First-principles data

r2SCAN+rVV10 gives SiMe3Cl adsorbed on bare β-Ga2O3(010) (coverage 0.73 × 10¹⁴ cm⁻², molecular state) (remark: the surface is metastable, as it has a lower form; at best metastable, as a reacted form is lower in r2SCAN+rVV10) a closest bonding distance of adsorbate Cl to surface Ga of 2.44 Å, a largest change in Si–Cl bond distance upon adsorption of 0.080 Å and a largest change in Si–C bond distance upon adsorption of -0.016 Å.